First-principles data

1. LaCuCoP2 (space group I-4m2), (100) surface, 5.9 Å film: HSE06 (remark: doubtful: it includes the strain energy of another functional's geometry) specific surface energy 1.07 J m-2
2. (110) monoclinic LaTl5Te4 surface (space group No. 12), 8.9 Å thick: HSE06 specific surface energy 0.26 J m-2